Simulation summary

At the DFT-r2SCAN level, Zn2GaAl (C2/m) (-2.4% biaxial strain in the (001) plane) shows a half-trace of the in-plane stress tensor (compression negative) of -4.835 GPa.